First-principles data

the first intermediate in the aqueous cleavage of the B-O bond of B(OH)2-OB(OH)2 (a cluster model of B2O3) by HF with H3O⁺ (3 further explicit waters, etchant at 1 mol/L, its parts already together, associative path; at this point: adduct) was studied in ωB97M-V/SMD//B3LYP-D4, where its B-O Wiberg bond order (bond to the leaving group) equals 0.79, its IAO partial charge of the central B equals 0.99 e, its net atomic charge of the leaving O from IAO population analysis equals -0.74 e and its bond order (Wiberg) of the new B–F linkage equals 0.74.
Within r²SCAN with a full core hole, an O atom (neighbours Ga at 1.89 Å (which has 4 O), Ga at 1.90 Å (3 O), Zn at 2.05 Å (4 O), Zn at 2.37 Å (4 O); 2.36 Å from the defect) at an O vacancy (charge 0; the missing O was bonded to 1 In, 1 Ga and 2 Zn; nearest metals Ga at 1.7 Å, In at 1.9 Å, Zn at 2.4 Å, Zn at 2.9 Å and Zn at 2.9 Å) in amorphous multicomponent oxide with In, Ga and Zn cations in a mole ratio of 3:1:2 (1 eV broadening, energy scale calibrated to ZnO's measured peak) (remark: not checked against measurements; a learned potential made the glass; includes a lasting rearrangement of the glass) is found to have an oxygen K-edge photoabsorption cross section at peak 1 of 3 of 1.26 Mb, a σ$_{peak}$ (O K-edge, 2nd of 3 peaks) of 1.01 Mb and an oxygen K-edge X-ray absorption cross section at peak 3 of 3 of 0.39 Mb.